{"compound": "α-aluminum(III) oxide", "system": "substitutional Ni on the Al site, charge +1", "method": "DFT (r2SCAN)", "remark": "such values missed their lab check", "initial-state O 1s core-level binding energy shift relative to the pristine crystal, averaged over 3 atoms at 1.9 Å from the defect center (lower value of 2 inequivalent site types at that distance) [eV]": 1.22, "initial-state O 1s core-level binding energy shift relative to the pristine crystal, averaged over 3 atoms at 1.9 Å from the defect center (higher value of 2 inequivalent site types at that distance) [eV]": 1.52, "initial-state O 1s core-level shift (CLS) in binding energy vs. pristine bulk, mean over 3 atoms 3.2 Å from the defect centre [eV]": 0.37}
{"compound": "hydroxylated monoclinic HfO2(-111), with 2.3 terminal OH and 2.3 bridging OH per nm²", "system": "surface Hf atom (bonded to 6 O, and to O of the adsorbate; 1.5 Å below the adsorbate-free surface's top heavy atom; one of 2 alike) beside intact adsorbed acetylacetone (enol), coverage 0.76 per nm²", "method": "r²SCAN ΔSCF on r²SCAN+rVV10 geometries", "remark": "its lab check passed, but had no case like this; at best metastable, as a reacted form is lower; a bond of the surface opens; less sure for a transition metal in a compound", "Hf 4f7/2 chemical shift referenced to the substrate's own Hf 4f7/2 line [eV]": 0.03, "Hf 4f7/2 CLS in the initial-state approximation, relative to the substrate peak [eV]": -0.04, "Hf 4f7/2 XPS shift due to final-state effects, measured from the substrate's own peak [eV]": 0.07}
{"compound": "bare RuAl(110) surface", "system": "O atom (in C6H15O3Si; bonded to C and Si, and to Al of the surface) of reacted Si(OEt)4 (split into C6H15O3Si (on Al and Ru) and C2H5O (on Al and Ru)), coverage 1.00 per nm²", "method": "r²SCAN+rVV10", "remark": "other products may be lower", "bond length d(O-C) [Å]": 1.44, "bond length d(O-Si) [Å]": 1.72, "oxygen–aluminum bond distance to the surface [Å]": 2.02, "height above the topmost non-hydrogen atom of the adsorbate-free surface [Å]": 2.1}
{"compound": "antiparallel (AP) bilayer PtS2 at 50% of the sliding displacement from AbC/AcB to AbC/BaC", "system": "under a vertical pressure of 8 GPa, sites lettered from the bottom, anions in capitals", "method": "DFT (LDA)", "remark": "not checked against measurements", "relative stacking energy (enthalpy) with AbC AcB set to zero [meV per unit cell]": 84.86, "vertical distance between the nearest atomic planes of adjacent layers [Å]": 2.282}
{"compound": "the reaction CO* → C* + O* on Mo(110)", "method": "optB88-vdW//rev-vdW-DF2", "remark": "the same calculation in rev-vdW-DF2 missed its lab check", "forward barrier E_a,fwd, referenced to the adsorbed reactant [eV]": 0.82, "transition-state energy relative to the gas-phase reactant [eV]": -1.08}
{"compound": "Y-Ni-Ga compound YNiGa", "space_group": "Pnma, #62", "system": "r2SCAN structure, axes b < a < c", "method": "DFT (r2SCAN)", "ρ₀λ product along a (constant mean free path approximation) [×10⁻¹⁶ Ω m²]": 14.8, "(ρ₀λ)_b, constant mean free path [×10⁻¹⁶ Ω m²]": 12.9, "ρ₀λ product along c (constant mean free path approximation) [×10⁻¹⁶ Ω m²]": 22.9, "resistivity scaling figure of merit ρλ (constant-λ approximation, from orientation-averaged σ) [×10⁻¹⁶ Ω m²]": 15.9}
{"compound": "gas-phase reaction Ir(C5Me5)(CO)2 + NH3 → Ir(NH2)(CO)2 + C5Me5H", "method": "ωB97M-V//PBE0-D3(BJ)", "remark": "not checked against measurements", "molar enthalpy of reaction, Δ_rH_m, at 298 K [kJ/mol]": 174.5, "ΔG_rxn at 298 K and 1 bar [kJ/mol]": 164, "ΔG_rxn at 500 K and 1 bar [kJ/mol]": 155, "ΔG_rxn at 700 K and 1 bar [kJ/mol]": 147}
{"compound": "monoclinic gallium sesquioxide", "system": "C interstitial, net spin 1 μB at charge +1 and 0 μB at charge 0, in a metastable form at charge +1", "method": "DD-r²SCAN + one-dimensional multiphonon theory with HSE06 coupling", "remark": "one charge is never the lowest (negative U); other routes probably dominate; such values missed their lab check badly, and real capture can be far faster", "direct nonradiative multiphonon electron capture cross section at T = 300 K, initial charge state +1 [cm²]": 6.1e-17}
{"compound": "Ir_3 on a bare (110)-oriented rutile TiO2 substrate", "system": "unreacted with the surface", "method": "rev-vdW-DF2", "remark": "the same calculation in r2SCAN+rVV10 missed its lab check; depends on the slab's thickness", "energy of the heaped or upright form less the flat-lying form [eV]": -0.02}
{"compound": "gaseous PH2I", "system": "name: iodophosphine", "method": "ωB97M-V without VV10//ωB97X-D3(BJ)", "remark": "not checked against measurements", "mean static electronic polarisability [Å³]": 9.48}
{"compound": "pair of neutral H and Si atoms in vacuum", "system": "lowest electronic state found, head-on collision, by centre-of-mass energy", "method": "scalar-relativistic PBE0", "remark": "not checked against measurements", "minimum internuclear distance at a collision energy of 1000 eV [Å]": 0.1094}
{"compound": "bare Ag(111) substrate", "system": "ordered monolayer of the phosphonic acid C18H39O3P (R-PO(OH)2 → RPO3H* + ½ H2, R = octadecyl), 4.63 molecules per nm², 1 per cell", "method": "optB88-vdW on rev-vdW-DF2 geometries", "remark": "not checked against measurements; noisy by about 0.05 eV", "bare-substrate work function [eV]": 4.78}
{"compound": "H/Si(001)-(2×1) (fully covered apart from the reacting sites)", "system": "band of the bend of SiH bonded to two Si (the higher in wavenumber of 2 such; one mode per cell) at the reacting site after the step Cl* + H* → HCl(g) (with both atoms from the first of two neighbouring top atoms that aren't dimerised (SiH-Cl and SiH-H); each site atom also has an outer H), 2.4 nm² cell", "method": "r²SCAN+rVV10", "remark": "the product may have lower forms", "ω_harm [cm^-1]": 655, "harmonic frequency with H replaced by D [cm^-1]": 495}
{"compound": "amorphous Al2SiO5", "system": "one triplet O2 molecule, at one cell's bottleneck, in a ring of 4 Al, 2 Si and 6 O atoms, centred 1.46 Å from the nearest atom of the undisturbed glass, closest contact O to O 2.38 Å", "method": "r²SCAN on r²SCAN+rVV10 geometries", "remark": "not checked against measurements; a learned potential made the glass; the search can miss sites where the gas takes an electron or reacts", "overall permeation barrier along the optimal minimum-energy path (MEP) through the glass, referenced to the isolated gas species [eV]": 2.69, "diffusion activation energy E_D (maximum along the most favourable pathway through the glass, measured from the most stable site) [eV]": 2.50}
{"compound": "ionizing collision of an electron with a free HfH3Cl molecule producing HfH3 + Cl⁺ + 2e", "method": "B2GP-PLYP-D3(BJ)//ωB97X-D3(BJ)", "remark": "not checked against measurements", "thermochemical onset at 0 K [eV]": 18.52}
{"compound": "AlN(0001), with NH2 on three in four of the top Al atoms and NH3 on the rest", "system": "Br atom (no bond to the surface; accepting 3 H bonds from N) of reacted HBr (split into Br (with no bond to the surface) and H (on N)), coverage 1.00 per nm²", "method": "HSE06 ΔSCF on r²SCAN+rVV10 geometries", "remark": "its lab check passed, but had no case like this; the slab has an unscreened polarization field; the slab's own field lowers the top's lines by roughly 0.55 eV against the substrate's; other products may be lower", "E_B(Br 3d5/2) (adsorbate-free surface E_vac = 0, calibrated to one experimental line) [eV]": 71.11}